Calculated properties

Zn2OS (110) (I-42d), 5.2 Å film by r2SCAN+rVV10 => ionization energy 6.25 eV
NiAs-type BaO (11-20), 15.0 Å film by r2SCAN+rVV10 => ionization energy 2.17 eV [measured: BaO (Fm-3m): ionisation energy = 5 eV (photoemission threshold)]
Zn3SSeTe (Imm2), (100) surface, 6.0 Å film by HSEsol => ionization energy 5.82 eV
SnTe2 (110) (Pa-3), 7.9 Å film by DFT (LDA) (remark: doubtful: the cells may differ in a second way, such as a distortion that only some of them made, so their differences needn't come from the stated change) => ionization energy 4.46 eV
Ti2RuNiSb2 (I-42d), (110) surface, 8.5 Å film by DFT-PBEsol => ionization energy 4.27 eV
La2Se3 (110) (P2_1/m), 11.3 Å film by DFT (LDA) => ionization energy 5.68 eV
Bi2Sb2S3Te3, freestanding sheet by LAK => ionization energy 5.37 eV
CdNiF4, film with its surfaces parallel to the (010) planes, about 10 Å thick ({110} on the underlying tetragonal axes), with H for the outermost F by DFT-r2SCAN (remark: doubtful) => ionization energy 5.23 eV
KRhTe2 (11-20) (R3m), 6.1 Å film by DFT-HSE06 => ionization energy 3.65 eV
K6O2Se (11-20) (P-31m), 6.9 Å film by HISS+SOC => ionization energy 3.01 eV
AuRhO2 (P63/mmc), (10-10) surface, 10.6 Å film by HISS+SOC => ionization energy 5.34 eV
SrCuBi (P63/mmc), (11-20) surface, 6.9 Å film by HSE12 => ionization energy 4.17 eV
MgCdZn2Te4 (11-20) (P3m1), 4.4 Å film by HISS => ionization energy 6.51 eV
In3GaSe3S (Pm), freestanding sheet, 1 layer by DFT (LDA) (remark: doubtful) => ionization energy 5.96 eV
CdZn2STe2 (11-20) (P3m1), 8.5 Å film by DFT-HSE06 => ionization energy 5.99 eV
W2SeTe3, freestanding sheet by DFT-HSE06 (remark: doubtful) => ionization energy 5.27 eV
YCuSe2 (11-20) (P3m1), 8.1 Å film by DFT-r2SCAN => ionization energy 4.76 eV
PbAt2 (P6_3mc), freestanding sheet, 2 layers by rVV10 => ionization energy 5.87 eV
LiO (Pnma), (010) surface, 9.8 Å film by TASK => ionization energy 5.15 eV
NaAlSe2 (110) (I-42d), 4.7 Å film by revTPSS => ionization energy 5.60 eV
Sc5SbSe5 (100) (C2/m), 5.8 Å film by DFT-r2SCAN => ionization energy 3.75 eV
CdSnSb2 (110) (I-42d), 4.6 Å film by DFT (LDA) => ionization energy 5.02 eV
Cu2HgSiS2Se2 (Fmm2), (110) surface, 5.6 Å film by DFT-HSE06 => ionization energy 6.46 eV
scheelite SrWO4 (101) (I4_1/a), 9.8 Å film by HISS => ionization energy 7.61 eV